Simulation summary

Calculations on one impact of a neutral 5 eV F atom on rearranged form of amorphous SiO2 with F (incident along the normal, aimed at a point 0.1 Å from the highest Si atom, on a line that passes 0.89 Å from F 0.8 Å above the top and 0.10 Å from Si 0.4 Å below the top, slab at 0 K) with r2SCAN molecular dynamics (remark: one trajectory, not a mean; a learned potential made the glass) yield a maximum recoil energy Er,max of F slab atoms of 2.56 eV.